DFT results

At the DFT-PBEsol level, trigonal C6Ge5Si (space group No. 157) (remark: doubtful) shows an average ε∞ of 9.421 and a zero-frequency electronic refractive index (directional average) of 3.069.

In experiments on BN (hexagonal, P63/mmc), the band gap is 5.9 eV (monolayer, 298 K, approximate value). According to HSE06@PBE, a nanosheet of orthorhombic BN (space group No. 42) (1-layer) has a computed electronic band gap of 5.6 eV.